DFT (LDA) gives In substituting for Mo (InMo) (next to 6 Te) in MoSeTe (#187) (substituted fraction x = 1/8) (remark: doubtful: it includes the strain energy of another functional's geometry) a substitution energy E_sub of 2.27 eV.
PET-MAD-S 1.6 (machine-learned potential) gives Ge substituting for Al (GeAl) in ruthenium monoaluminide (#123) (doped at 1 in 16, biaxially strained by -2.4% in the (001) plane) a substitution energy E_sub of 0.63 eV.
DFT-PBE gives Cl substituting for S (ClS) (site 2 of 5) in a sheet of Hf2Zr3S10 (substituted fraction x = 1/20) a substitution energy E_sub of -0.30 eV.
DFT-r2SCAN gives Bi substituting for Se (BiSe) in Pb3S2Se (#164) (substituted fraction x = 1/4) (remark: doubtful: it includes the strain energy of another functional's geometry) a substitution energy E_sub of 2.53 eV.
PET-OMat-S+D3(BJ) (machine-learned potential) predicts that P substituting for Se (PSe) (site 7 of 7) in W2Mo2SSe7 (#8) (substituted fraction x = 1/14) has a substitution energy E_sub of 0.96 eV.
SevenNet-l3i5 (machine-learned potential) gives Li substituting for Zn (LiZn) in Cd3ZnS3Se (#6) (substituted fraction x = 1/4) a substitution energy E_sub of -0.22 eV.
DFT (LDA) predicts that Nb substituting for Ta (NbTa) in TaSiAs (#129) (substituted fraction x = 1/8) (remark: doubtful: it includes the strain energy of another functional's geometry) has a substitution energy E_sub of -0.29 eV.
DFT-PBEsol gives Cl substituting for C (ClC) (next to 3 Hf and 3 Zr) in Hf2ZrC3 (#164) (substituted fraction x = 1/12) a substitution energy E_sub of 0.24 eV.
DFT-PBEsol predicts that Ta substituting for Zr (TaZr) in ZrCuSiAs (#129) (substituted fraction x = 1/8) has a substitution energy E_sub of 1.61 eV.
revTPSS gives Sb substituting for C (SbC) in CSi3 (#160) (substituted fraction x = 1/7) (remark: doubtful: it includes the strain energy of another functional's geometry) a substitution energy E_sub of 0.76 eV.
PET-OMat-S (machine-learned potential) predicts that I substituting for Se (ISe) (next to 3 Hf) in HfZrSe2Te2 (#156) (substituted fraction x = 1/8) (remark: doubtful: it includes the strain energy of another functional's geometry) has a substitution energy E_sub of 0.61 eV.
MACE-MPA-0+D3(BJ) (machine-learned potential) predicts that I substituting for Se (ISe) (site 1 of 2) in Al4TeSe2S (#156) (substituted fraction x = 1/8) has a substitution energy E_sub of 0.52 eV.
PET-MAD-S 1.6 (machine-learned potential) predicts that Mo substituting for Ta (MoTa) in TiTaAl2 (#47) (substituted fraction x = 1/8) has a substitution energy E_sub of 0.21 eV.
DFT-PBEsol predicts that N substituting for O (NO) in zinc chromite (#141) (substituted fraction x = 1/16) (remark: doubtful: it includes the strain energy of another functional's geometry) has a substitution energy E_sub of 3.02 eV.
DFT-PBE predicts that Sn substituting for In (SnIn) (next to 1 P and 3 Sb) in In3PSb2 (#156) (substituted fraction x = 1/12) has a substitution energy E_sub of 0.46 eV.
DFT-PBE predicts that K substituting for La (8-fold site) in La5Pb3 (P63/mcm) (1 in 20) has a substitution energy E_sub of 1.24 eV.